First-principles data

Q: What does rigid-ion Morse (force field) give for Al2O3 (Cmc21) (+1% biaxial strain in the (001) plane)?
A: The energy relative to the unstrained cell is 1.107 meV/atom and the mean in-plane stress, positive in tension is 1.540 GPa.

Q: What does DFT-LDA give for In1 Ir1 Mg1 Zr1 (F-43m, cubic) (+1.5% [110] uniaxial strain)?
A: The energy relative to the unstrained cell is 1.690 meV/atom and the uniaxial stress, positive in tension is 2.122 GPa.

Q: What does PET-OMat-S (machine-learned potential) give for Pt3Au6ZnHg2 (Cmm2) (+2% biaxial strain in the (100) plane)?
A: The energy relative to the unstrained cell is 2.770 meV/atom and the mean in-plane stress, positive in tension is 1.170 GPa.

Task: estimate the r2SCAN meta-GGA result for Au1 In1 O4 Ra2 (P4/mmm, tetragonal) (+1.5% biaxial (110) strain at constant perpendicular cell length).
Answer: energy relative to the unstrained cell 5.727 meV/atom and mean in-plane stress, positive in tension 3.069 GPa

Task: estimate the PET-MAD-S 1.6+D3(BJ) (machine-learned potential) result for Bi3 In1 S6 (R3m, rhombohedral) ((0001) plane strained biaxially by +1.5%).
Answer: energy relative to the unstrained cell 3.518 meV/atom and mean in-plane stress, positive in tension 1.497 GPa

Q: What does r2SCAN meta-GGA give for InGa2AlP4 (P-42m) (+1% biaxial strain in the (001) plane)?
A: The energy relative to the unstrained cell is 1.700 meV/atom and the mean in-plane stress, positive in tension is 1.290 GPa.

Q: What does SevenNet-l3i5 (machine-learned potential) give for A7 antimony ((11-20) plane strained biaxially by -0.5%)?
A: The energy relative to the unstrained cell is 0.300 meV/atom and the mean in-plane stress, positive in tension is -0.303 GPa.

Task: estimate the SevenNet-0 (machine-learned potential) result for InGa2AlAs4 (Pmm2) (+1.6% biaxial strain in the (100) plane).
Answer: energy relative to the unstrained cell 3.897 meV/atom and mean in-plane stress, positive in tension 1.535 GPa

Task: estimate the PBEsol+D3 result for B1 magnesium selenide (+1.2% [001] uniaxial strain).
Answer: energy relative to the unstrained cell 1.110 meV/atom and uniaxial stress, positive in tension 1.444 GPa

Task: estimate the PET-OMAD-S (machine-learned potential) result for rock-salt NaCl (Fm-3m) (+0.8% biaxial strain in the (110) plane).
Answer: energy relative to the unstrained cell 0.430 meV/atom and mean in-plane stress, positive in tension 0.387 GPa

Task: estimate the PBEsol+D3(BJ) result for kesterite CZTS ((001) plane strained biaxially by +2.4%).
Answer: energy relative to the unstrained cell 5.359 meV/atom and mean in-plane stress, positive in tension 1.973 GPa

Q: What does GFN1-xTB (tight binding) give for gallium arsenide (P4_2/mnm, tetragonal) ((001) plane strained biaxially by +3.6%)?
A: The energy relative to the unstrained cell is 18.51 meV/atom and the mean in-plane stress, positive in tension is 3.194 GPa.

Task: estimate the r2SCAN meta-GGA result for AgAlSe2 (P3m1) (-0.75% uniaxial strain along [1-100]).
Answer: energy relative to the unstrained cell 0.321 meV/atom and uniaxial stress, positive in tension -0.653 GPa

Q: What does DFT (PBEsol) give for Li3BrICl (Cc) (-0.75% biaxial strain in the (100) plane)?
A: The energy relative to the unstrained cell is 0.318 meV/atom and the mean in-plane stress, positive in tension is -0.273 GPa.

Q: What does r2SCAN meta-GGA give for α-germanium telluride (uniaxial ε_[1-100] = +1%, ε⊥ = 0)?
A: The energy relative to the unstrained cell is 0.787 meV/atom and the uniaxial stress, positive in tension is 0.895 GPa.

Task: estimate the r²SCAN+D3(BJ) result for In3GaSe4 (R3m) (+1.6% uniaxial strain along [11-20], other dimensions held).
Answer: energy relative to the unstrained cell 1.659 meV/atom and uniaxial stress, positive in tension 1.158 GPa

Q: What does GFN1-xTB (tight binding) give for Ga3PAs2 (I-4m2) (+1.2% biaxial strain in the (001) plane)?
A: The energy relative to the unstrained cell is 1.853 meV/atom and the mean in-plane stress, positive in tension is 1.041 GPa.

Task: estimate the DFT (PBEsol) result for HgTe (P3221) (+2% biaxial strain in the (11-20) plane, other dimensions held).
Answer: energy relative to the unstrained cell 5.322 meV/atom and mean in-plane stress, positive in tension 1.338 GPa

Task: estimate the BLYP+D3(BJ) result for HgO (P3221) (+4.5% biaxial strain in the (11-20) plane, other dimensions held).
Answer: energy relative to the unstrained cell 15.79 meV/atom and mean in-plane stress, positive in tension 2.883 GPa

Task: estimate the r2SCAN meta-GGA result for InAl2N3 (P3m1) (+3% uniaxial strain along [0001]).
Answer: energy relative to the unstrained cell 12.12 meV/atom and uniaxial stress, positive in tension 10.93 GPa

Task: estimate the DFT (PBEsol) result for Bi2 Cs1 F7 (Cmmm, orthorhombic) (+0.75% [001] uniaxial strain).
Answer: energy relative to the unstrained cell 0.445 meV/atom and uniaxial stress, positive in tension 0.976 GPa

Q: What does r2SCAN meta-GGA give for rhombohedral BTO ((10-10) plane strained biaxially by +2%)?
A: The energy relative to the unstrained cell is 5.699 meV/atom and the mean in-plane stress, positive in tension is 3.760 GPa.

Q: What does rigid-ion Morse (force field) give for Ba3 O7 Sn2 (Cmmm, orthorhombic) ((001) plane strained biaxially by -1%)?
A: The energy relative to the unstrained cell is 2.079 meV/atom and the mean in-plane stress, positive in tension is -2.273 GPa.

Q: What does r2SCAN meta-GGA give for beta-cristobalite silica (I-42d, tetragonal) (-2% [110] uniaxial strain)?
A: The energy relative to the unstrained cell is 1.342 meV/atom and the uniaxial stress, positive in tension is -1.008 GPa.